DFT results

| Compound | Functional | Electrically active impurity concentration at the surface [10¹⁹ cm⁻³] |
|---|---|---|
| 12 nm Si:P ([P] = 2×10²⁰ cm⁻³) on Si:B ([B] = 1×10¹⁷ cm⁻³) after a 950 °C/0.7 s anneal | r2SCAN solubility by mass action in a pair-diffusion simulation | 11.9 |